Calculated properties

Within r2SCAN, a Zn atom (with a share of the trapped electrons; neighbours O at 2.05, 2.07 and 2.09 Å; nearest metal Ga at 2.49 Å; 3.54 Å from the defect) at an O vacancy (charge 0; the missing O was bonded to 2 Ga and 1 Zn; nearest metals Ga at 2.3 Å, Zn at 2.7 Å, Ga at 3.1 Å, Ga at 3.2 Å and Zn at 3.5 Å) in amorphous InGaZnO4 (remark: not checked against measurements; a learned potential made the glass; includes a lasting rearrangement of the glass; with the core hole its sign may differ) is found to have an initial-state Zn 1s binding-energy shift (relative to its element's mean in the defect-free film) of 0.65 eV and an initial-state Zn 1s binding-energy shift (relative to the same atom without the defect) of 0.30 eV.
Within r2SCAN on HSE06 geometries, a defect pair of a substitutional Al impurity at the Si site and a substitutional As impurity at the Si site in low quartz (SiO2) (charge -1, spin 1/2, about C1 symmetry, nucleus: O with 1 As at 1.69 Å and 1 Al at 1.75 Å, 1.69 Å from the atom with the most spin) (remark: this charge is never the stable one; in a test radical the isotropic part was over 25% off the all-electron value) is found to have an isotropic ¹⁷O hyperfine coupling a of -20.5 MHz and an axial ¹⁷O hyperfine coupling b (A∥ = a + 2b) of -11.7 MHz.